Calculated properties

Formula & Space group & Theory & Magnetization M [Bohr magnetons per atom] \\
\hline
RbNF₆ & R3̄, rhombohedral & r2SCAN+rVV10 & 0.0 \\
Hf(CN₂)₂ (hafnium carbodiimide) & C2/m, monoclinic & r2SCAN+D4 & 0.0 \\